We ran r2SCANh on Nb6ScLaO12 (P-31m) and found that its calculated electronic band gap E_g with SOC included is 1.87 eV, its crystal density is 6.12 g cm⁻³ and its decomposition energy ΔE_d (compound minus competing phases) is 1 meV/atom.